Calculated properties

Within HSE06+D3, Rn in P63/mmc is found to have a mean atomic volume of 77 A^3/atom. Within r²SCAN0, Y4Hf3Zr3O18 in Cm is found to have a calculated bandgap of 5.6 eV. BeCu3S4 in P-43m was studied in HSE06, where its mean atomic volume equals 17 A^3/atom. Within TASK, BrPoSb in P3m1 is found to have an effective mass of electrons of 0.15 m_0. As3NaZn4 in R-3m was studied in HSE06, where its calculated min. direct gap equals 0.825 eV. Within HSE06, F6GaTl in R-3 ((0001) in-plane biaxial strain of +1.5%) is found to have an out-of-plane strain ε⊥ for the (0001) orientation of -0.877 %. Al4B3Sb7 in Imm2 was studied in WC (remark: doubtful: it includes the strain energy of another functional's geometry), where its ΔHf equals 0.2 eV atom⁻¹. CoPdSi in P4/nmm was studied in MS-PBEl, where its density of states within about 0.2 eV of the Fermi energy equals 0.705 states/eV per atom. Al4As3GaN2 in I-4m2 (under an applied pressure of 6 GPa) was studied in r2SCAN, where its mean atomic volume equals 16 A^3/atom. coesite (SiO2) in C2/c (-2.4% uniaxial strain along [001]) was studied in BKS (force field), where its strain energy Es equals 2.436 meV atom⁻¹ and its uniaxial normal stress (compression negative) equals -2.839 GPa. MnPt10 in C2/m was studied in PBEsol, where its ΔHf equals -0.1 eV atom⁻¹. Within r2SCAN, Hf4NiSb in P4/mcc is found to have a mean atomic volume of 20 A^3/atom.